Calculated properties

formula & functional & remark & common logarithm of an upper bound on the second-order rate coefficient in cm³ molecule⁻¹ s⁻¹ at 100 °C in the infinite-pressure limit & common logarithm of an upper bound on the second-order rate coefficient in cm³ molecule⁻¹ s⁻¹ at 200 °C in the infinite-pressure limit & common logarithm of an upper bound on the second-order rate coefficient in cm³ molecule⁻¹ s⁻¹ at 300 °C in the infinite-pressure limit & common logarithm of an upper bound on the second-order rate coefficient in cm³ molecule⁻¹ s⁻¹ at 400 °C in the infinite-pressure limit \\
\hline
the gas-phase ligand exchange HfI4 + BH3 → HfHI3 + BH2I & collision-limit rate theory on PW6B95-D3(BJ)//ωB97X-D3(BJ) & not checked against measurements; no saddle was found, and the real rate may be far lower & -24.3 & -20.6 & -18.2 & -16.5 \\
the gas-phase ligand exchange IrH(CO)4 + AlCl3 → IrCl(CO)4 + AlHCl2 & collision-limit rate theory on ωB97M-V//ωB97X-D3(BJ) & not checked against measurements; no saddle was found, and the real rate may be far lower; one step's saddle wasn't found in DFT & -30.0 & -25.6 & -22.7 & -20.6 \\
the gas-phase ligand exchange AlCl3 + SiH3N(CH3)2 → Al(N(CH3)2)Cl2 + SiH3Cl & collision-limit rate theory on r2SCAN-D4//ωB97X-D3(BJ) & not checked against measurements; no saddle was found, and the real rate may be far lower; the pair may be trapped as a complex & -11.5 & -11.1 & -10.9 & -10.8 \\
metathesis reaction ZrF$_4$(g) + SiH$_3$N(CH$_3$)$_2$(g) → Zr(N(CH$_3$)$_2$)F$_3$(g) + SiH$_3$F(g) & collision-limit rate theory on CCSD(T)//ωB97X-D3(BJ) & not checked against measurements; no saddle was found, and the real rate may be far lower; a second search found a slower path, over a saddle & -11.3 & -10.9 & -10.6 & -10.4 \\
ligand-exchange pathway from Nb(CH$_3$)$_3$Cl$_2$ + BH$_3$ to NbH(CH$_3$)$_3$Cl + BH$_2$Cl in the gas phase & collision-limit rate theory on CCSD(T)//ωB97X-D3(BJ) & not checked against measurements; no saddle was found, and the real rate may be far lower; the pair may be trapped as a complex & -18.0 & -15.8 & -14.3 & -13.2 \\
the gas-phase insertion NbF5 + SiF2 → Nb(SiF3)F4 & collision theory for hard spheres 5 Å across & not checked against measurements; no saddle was found, and the real rate may be far lower; may be far slower at low pressure & -9.5 & -9.4 & -9.4 & -9.4 \\
reaction of ScBr$_3$ with HI to form ScBr$_2$I and HBr in the gas phase & collision-limit rate theory on PW6B95-D3(BJ)//ωB97X-D3(BJ) & the same calculation in ωB97M-V missed its lab check on rates; no saddle was found, and the real rate may be far lower & -10.8 & -10.4 & -10.2 & -10.1 \\
gas-phase abstraction pathway from SiH$_2$(CH$_3$)$_2$ + Br to SiH(CH$_3$)$_2$ + HBr & collision-limit rate theory on PBE0-D3(BJ)//ωB97X-D3(BJ) & no saddle was found, and the real rate may be far lower & -9.8 & -9.6 & -9.5 & -9.4 \\
ligand-exchange pathway from NbF$_5$ + Zn(C$_2$H$_5$)$_2$ to Nb(C$_2$H$_5$)F$_4$ + Zn(C$_2$H$_5$)F in the gas phase & collision-limit rate theory on PW6B95-D3(BJ)//ωB97X-D3(BJ) & not checked against measurements; no saddle was found, and the real rate may be far lower & -13.1 & -12.2 & -11.6 & -11.2 \\
the gas-phase protolysis IrCl(CO)3 + CH3OH → Ir(CH3O)(CO)3 + HCl & collision-limit rate theory on ωB97M-V//ωB97X-D3(BJ) & this method missed its lab check on rates; no saddle was found, and the real rate may be far lower & -23.1 & -20.3 & -18.5 & -17.2 \\
the gas-phase ligand exchange MoBr4 + AlCl3 → MoBr3Cl + AlBrCl2 & collision-limit rate theory on PW6B95-D3(BJ)//ωB97X-D3(BJ) & not checked against measurements; no saddle was found, and the real rate may be far lower & -10.0 & -9.8 & -9.7 & -9.6 \\
the gas-phase ligand exchange NbBr5 + AlCl3 → NbBr4Cl + AlBrCl2 & collision-limit rate theory on PW6B95-D3(BJ)//ωB97X-D3(BJ) & not checked against measurements; no saddle was found, and the real rate may be far lower & -9.8 & -9.7 & -9.7 & -9.6 \\